First-principles data

Crystal & Space group & Method & Electron effective mass [m0] \\
\hline
Rb2SrRu2O7 & I4/mmm & r²SCAN & 0.26 \\
ordered Cs$_{0.5}$Na$_{0.5}$TlBr$_{4}$ & I$\bar{4}$ & r2SCAN+rVV10 & 0.53 \\
Ra$_{2}$ThS$_{4}$ & Pbam & r2SCAN+rVV10 & 0.74 \\
TmEr$_{3}$Na$_{4}$Se$_{8}$ & #166 & r2SCAN+rVV10 & 0.51 \\
K$_{2}$Pt(NO$_{2}$)$_{4}$Br$_{2}$ & P2$_{1}$/c & r²SCAN & 5.00 \\
pseudo-hollandite RbCr$_{5}$Se$_{8}$ & - & r²SCAN & 1.50 \\
Li$_{2}$MgPdO$_{4}$ & P2/m & r²SCAN & 1.40 \\
BaTeF6 & P21/c & r²SCAN & 3.00 \\